Calculations on C5H3AgN6 in P21/c with r²SCAN+rVV10 yield a hole effective mass along the b axis of 1.7 m_e, an effective mass of holes at 5° to the ab-plane normal of 2.4 m_e and an effective mass of holes at 5° to the a-axis of 5.2 m_e.

Calculations on Ti2Rh3Zn in P-3m1, no. 164 with r2SCAN yield an ε2^inter(3 eV) of 24 and an ε2^inter(5 eV) of 11.